{"formula": "monoclinic ZrO2", "sg": "#14", "case": "Ca_Zr–V_O pair, charge -1, spin 1/2, on the O site with 3 Zr at a mean 2.09 Å, about C1 symmetry, nucleus: Zr with 7 O at 2.06 to 2.27 Å, 3.4 Å from the atom with the most spin", "xc": "PBEsol on HSE06 geometries", "remark": "hardly checked against measurements for such a metal; much of the isotropic part may be the PAW potential's error; the isotropic part is numerically unsure by about 3 MHz; the orbital term is left out, and may be large; the isotropic part lacks core polarization", "isotropic ⁹¹Zr hyperfine coupling a [MHz]": -8.98}